r2SCAN predicts that ThRu2P2 (Pnma, No. 62) has a magnetization M of 0.00 μB per atom.
r²SCAN+U predicts that NiPdTeO6 (P42nm, No. 102) has a magnetization M of 0.00 μB per atom.